First-principles data

ZnWO4 (space group P2/c), Hf_W center, 1 in 4 by r²SCAN+D3(BJ)-ATM → calculated largest eigenvalue gap in the neighborhood of the Fermi level 3.399 eV, calculated energy separation between the highest filled and lowest empty states 0.000 eV